Simulation summary

With DFT-PBEsol, we obtain for the (110) surface plane of Cu4Zn (#87) (thickness t = 8.2 Å) (remark: doubtful: it includes the strain energy of another functional's geometry) a surface energy of 1.91 J/m2.